First-principles data

Formula  Space group  System  Method  Frequency below which heat is carried (50%) [cm-1]  Frequency below which heat is carried (90%) [cm-1]
Pd2CrO6  P-1  at 600 K  r²SCAN+rVV10  97  226
BaCaAl$_4$O$_8$  #44  at 600 kelvin  r2SCAN  79  571
YNiSb  #216  at 300 kelvin  r2SCAN  98  142
Na$_4$BiPu$_3$S$_8$  #166  at 300 kelvin  r2SCAN  38  85
YbPO4  I41/a  at 300 K  r2SCAN  67  286
MgP2  P43212  at 600 K  r2SCAN  55  106
CaAs  #189  at 600 kelvin  r²SCAN+rVV10  56  133
CrSnF4  C2/c  at 300 K  r²SCAN+U  49  317
NaNd$_3$GeS$_7$  #173  at 600 kelvin  r2SCAN  38  92
monoclinic ZrO$_2$  #14  at 300 kelvin  r2SCAN  99  282
BeSiAsP  #9  at 300 kelvin  r2SCAN  80  146
β′-MoO$_3$  #14  at 300 kelvin  r2SCAN  88  560
Ag$_2$BeSnSe$_4$  #82  at 300 kelvin  r²SCAN+rVV10  32  78
beta-ZrSi  Cmcm  at 300 K  r2SCAN  95  159
Y$_6$Al$_2$SiS$_{14}$  #143  at 300 kelvin  r2SCAN  43  90
Ba$_3$ScRhO$_6$  #167  at 600 kelvin  r2SCAN  64  270